Simulation summary

An O atom (bonded to 2 In and 2 Ga; 3.20 Å from the defect) at an O vacancy holding one H (charge +1; as H on metal; the missing O was bonded to 2 In and 1 Zn; nearest metals In at 2.1 Å, In at 2.1 Å, Zn at 2.7 Å, Zn at 3.6 Å and Zn at 3.6 Å) in underdense amorphous InGaZnO4 of density 5.53 g/cm³ was studied in r²SCAN (remark: not checked against measurements; a learned potential made the glass; without the cell's charged background, about 0.2 eV higher per unit of positive charge; with the core hole its sign may differ), where its initial-state O 1s binding energy relative to the average for oxygen in the defect-free film equals 0.63 eV and its change in the atom's initial-state O 1s binding energy on introducing the defect equals 0.03 eV.